Simulation summary

| formula | symmetry | theory | remark | result |
|---|---|---|---|---|
| Na3TcCl6 | R-3 | r²SCAN | - | ρ 2.59 g/cm³; formation energy ΔE_cp relative to the most competing phases 59 meV atom⁻¹; cohesive energy per atom 3.33 eV atom⁻¹ |
| PdSCl2 | P-1 | HSE06 | - | calculated E_gap 2.55 eV |
| InBr | Cmcm | G₀W₀@r2SCAN | - | calculated direct–fundamental quasiparticle gap difference (G₀W₀, electron–hole interaction neglected) 0.42 eV |
| perovskite KVF₃ | - | PBE0 | - | magnetic moment per atom 0.00 μB/atom |
| Ti3AuN | Cmcm | PBEsol | - | ρ 8.53 g/cm³; density of states at the Fermi level 0.74 per eV per atom |
| CsVF3 | P63/mmc | r2SCAN+U | - | ρ 4.35 g/cm³ |
| Lu₆FeSb₂ | P6̄2m | r²SCAN | - | ρ 9.94 g/cm³; formation energy ΔE_cp relative to the most competing phases -20 meV atom⁻¹; cohesive energy per atom 4.55 eV atom⁻¹; density of states at the Fermi level 0.56 per eV per atom |
| KPb₂FeO₆ | Pm | r2SCAN+U | - | ρ 5.65 g/cm³; formation energy ΔE_cp relative to the most competing phases 90 meV atom⁻¹ |
| La₅Cu₄As₄O₄Cl₂ | I4/mmm | r²SCAN | - | calculated E_gap 0.00 eV |
| GdMn₂H₆ | F4̄3m | r²SCAN | - | E_f -0.35 eV atom⁻¹ |
| PrAgS₂ | P4̄2₁m | r²SCAN | 4f moments left out | magnetic moment per atom 0.00 μB/atom |
| Mn₈Co₅Pd₃ | Pm3̄m | r²SCAN | - | E_f -0.20 eV atom⁻¹ |